DFT results

| formula | space group | system | theory | calculated band gap [eV] |
|---|---|---|---|---|
| Al3LuLa2O9 | Cmmm, orthorhombic | - | DFT-PBE | 3.3 |
| ZrHfCo4Si4 | C2/m, monoclinic | applied [001]–[010] shear of +1.8% | DFT-PBEsol | 0.0 |